Q: What does r2SCAN meta-GGA give for the (010) surface of alpha-PbF2 (Pnma) (3.9 Å film)?
A: The specific surface energy is 0.25 J m-2.

Task: estimate the r2SCAN meta-GGA result for a (100)-oriented Ir1 Ru2 surface (Immm) (8.1 Å thin film).
Answer: specific surface energy 3.17 J m-2

Task: estimate the MACE-MPA-0 (machine-learned potential) result for a (100)-oriented alpha-diplatinum silicide surface (7.9 Å thin film) (remark: doubtful).
Answer: specific surface energy 1.41 J m-2

Q: What does MACE-MPA-0 (machine-learned potential) give for the (110) surface plane of nickel monosilicide (NiSi) (Pmmn) (6.6 Å thin film) (remark: doubtful)?
A: The specific surface energy is 1.19 J m-2.